With r²SCAN, we obtain for Pb₇SbS₈ (Cm) (closely spaced dopants) (remark: doubtful: it includes the strain energy of another functional's geometry) an interaction energy of the pair (negative for attraction) of 0.026 eV.